Computed values

r²SCAN predicts that Ga₃AuLa₃Ge₂ (#157) has a DOS within ~0.4 eV of E_F of 0.454 states/eV per atom.